Computed values

Crystal; Space group; Functional; Bulk modulus [GPa]
SnGeSi2O8; Cmm2; SevenNet-l3i5 (machine-learned potential); 224
Mo₂NbTi; C2/m, No. 12; PET-OMat-S (machine-learned potential); 188
MgNb₂O₉Sr₃; P3̄m1, No. 164; DFT (PBE); 135
CGe₂Si₂Ta; P3m1, No. 156; PET-OMat-S (machine-learned potential); 102